| Compound | System | Functional | Remark | Solution energy (taking up fluorite CeO2 and giving off monoclinic HfO2) [eV per Ce] | Vacuum-level offset of the doped film minus that of the undoped film (dopant-side face relative to the opposite face) [eV] |
|---|---|---|---|---|---|
| a free-standing (-111) film of 6 cation layers cut from monoclinic (P21/c) HfO2 | bare, doped with 1 Ce for Hf per 44 Å² cell, dopants in the second cation layer | r2SCAN on r2SCAN+rVV10 geometries | not checked against measurements | 0.971 | 0.00 |